Computed values

compound, case, method, remark, result
R-3m MgAl2Se4(0001) on a P2_1/c BaO2H2(001) substrate, -, r2SCAN+rVV10 with HSE06 band edges, -, band offset VBM(film) − VBM(substrate) 0.64 eV; band offset CBM(film) − CBM(substrate) -3.88 eV
film of Na(110) on Ti-terminated Ti5Si3(0001) (Mn5Si3 type), -, r2SCAN+rVV10, -, "W_sep 1.06 J m-2; min(W_sep, 2γ_metal) 0.53 J m-2; Young contact angle θY 0 degrees; interfacial separation 2.12 Å"
"In0.25Al0.75As0.8125P0.1875/Ga0.8125Al0.1875As heterojunction, pseudomorphic on GaAs(001)", -, HSE06 + spin-orbit coupling, -, band offset CBM(second layer) − CBM(first layer) -0.002 eV; band offset VBM(first layer) − VBM(second layer) -0.319 eV; calculated Eg(first layer) 1.855 eV; calculated Eg(second layer) 1.534 eV
C2/m CuAl(10-1) on R-3c AlF3(0001), -, r2SCAN+rVV10, this method failed a lab check: work of separation, W_sep 0.95 J m-2
Cmcm CaAg(001) grown on P4/nmm PrOI(001), -, r2SCAN+rVV10, -, shortest interfacial contact distance 3.35 Å; interfacial dipole shift 0.18 eV
C_Si at the abrupt SiO2/Si(110) interface, 1.59×10¹⁴ per cm², r2SCAN meta-GGA, energies inside the oxide are probably several eV too high; an idealized interface; this method failed its lab check, "site energy w.r.t. the main interface site (substitutional, bulk-like Si) 0.32 eV; ΔE vs. main interface site (Si site, atomic layer 5 of Si) 0.29 eV; energy at the substitutional site in the third Si atomic layer relative to the main interface site 0.16 eV; energy change on moving the impurity from the main interface site to a substitutional site in the second atomic layer of Si 0.00 eV; energy of the substitutional solute in the first atomic layer on the Si side, relative to the primary interface site 0.39 eV; site energy when replacing silicon in the interior of SiO2, with the main interface site taken as zero 5.57 eV"
"CdS/Ga0.5In0.5As heterojunction, pseudomorphic on InP(110)", -, HSE06 + spin-orbit coupling, -, band offset VBM(first layer) − VBM(second layer) -1.390 eV; calculated Eg(first layer) 2.087 eV; calculated Eg(second layer) 0.644 eV
R-3m CuRhO2(10-14) on Cmcm CaSO4(100), -, r2SCAN+rVV10, -, W_sep 0.41 J m-2; shortest interfacial contact distance 2.28 Å; interfacial dipole shift 0.30 eV